{"formula": "RaAs2O6", "sg": "P-31m", "case": "(10-11) surface plane, 10.4 Å thin film", "xc": "r2SCAN+rVV10", "surface energy γ [J/m^2]": 0.71}
{"formula": "Pd2InSb", "sg": "P21/c", "case": "(100) surface, 7.9 Å film", "xc": "vdW-DF3-opt1", "remark": "doubtful: it includes the strain energy of another functional's geometry", "surface energy γ [J/m^2]": 1.27}
{"formula": "Nb3TaC2N2", "sg": "P-6m2", "case": "(11-20) surface plane, 4.5 Å thin film", "xc": "PBEsol", "surface energy γ [J/m^2]": 3.24}
{"formula": "PtCo2Te6", "sg": "P-31m", "case": "(11-20) surface plane, 10.0 Å thin film", "xc": "PET-OMat-S (machine-learned potential)", "surface energy γ [J/m^2]": 0.57}
{"formula": "Rb2RuCl4Br2", "sg": "I4/mmm", "case": "(100) surface, 7.1 Å film", "xc": "r2SCAN", "remark": "doubtful: the reference from which the result counts may be unsound", "surface energy γ [J/m^2]": 0.11}
{"formula": "Ru3Ti2Sb2", "sg": "R3m", "case": "(11-20) surface plane, 6.5 Å thin film", "xc": "r2SCAN+SOC", "remark": "doubtful: it includes the strain energy of another functional's geometry", "surface energy γ [J/m^2]": 1.82}
{"formula": "MnTaTi2", "sg": "P4/mmm", "case": "(110) surface plane, 16.8 Å thin film", "xc": "PBEsol", "surface energy γ [J/m^2]": 2.38}
{"formula": "NbYAsO", "sg": "P4/nmm", "case": "(100) surface plane, 9.8 Å thin film", "xc": "TM", "remark": "doubtful: it includes the strain energy of another functional's geometry", "surface energy γ [J/m^2]": 1.77}
{"formula": "LaPtAlSi2", "sg": "I4mm", "case": "(100) surface, 13.0 Å film", "xc": "HSE06", "remark": "doubtful: it includes the strain energy of another functional's geometry", "surface energy γ [J/m^2]": 1.06}
{"formula": "TaTlSe3", "sg": "Pnma", "case": "(010) surface plane, 5.4 Å thin film", "xc": "HSE06", "surface energy γ [J/m^2]": 0.26}
{"formula": "Pr2BiO2", "sg": "I4/mmm", "case": "(101) surface, 3.8 Å film", "xc": "r2SCAN", "surface energy γ [J/m^2]": 0.75}
{"formula": "NaBH3", "sg": "P-1", "case": "(100) surface plane, 14.3 Å thin film", "xc": "LDA", "remark": "doubtful: it includes the strain energy of another functional's geometry", "surface energy γ [J/m^2]": 1.44}
{"formula": "Ag2PtMg6", "sg": "P-3m1", "case": "(10-10) surface plane, 8.1 Å thin film", "xc": "MS-PBEl", "remark": "doubtful: it includes the strain energy of another functional's geometry", "surface energy γ [J/m^2]": 0.89}
{"formula": "Ir2RhTe6", "sg": "C2/m", "case": "(110) surface plane, 7.9 Å thin film", "xc": "r2SCAN+D3(BJ)", "surface energy γ [J/m^2]": 1.29}
{"formula": "LaNi2SbN", "sg": "Cmcm", "case": "(100) surface, 7.5 Å film", "xc": "PET-OMat-S (machine-learned potential)", "surface energy γ [J/m^2]": 1.05}
{"formula": "U2N2Te", "sg": "I4/mmm", "case": "(101) surface plane, 3.7 Å thin film", "xc": "HSEsol", "remark": "doubtful: it includes the strain energy of another functional's geometry", "surface energy γ [J/m^2]": 1.03}